* C2/c Ta2O5(100) on P63/mmc MoS2(0001): r2SCAN+rVV10 work of separation 0.386 J m⁻², shortest nearest-neighbour distance across the interface 2.98 angstrom, interface dipole potential 0.100 eV
* I41/amd Sn(100) on Pm-3m VTc(110): r2SCAN+rVV10 work of separation 3.04 J m⁻², shortest nearest-neighbour distance across the interface 2.72 angstrom, work function difference (Sn minus VTc) -0.661 eV
* NaF(100) deposited on KCl(100): r2SCAN+rVV10 work of separation 0.228 J m⁻², shortest nearest-neighbour distance across the interface 2.78 angstrom, interface dipole potential -0.724 eV
* Fm-3m Au(111) on I-42d ZnCN2(110): r2SCAN+rVV10 (remark: this method failed a lab check: work of separation) work of separation 0.693 J m⁻²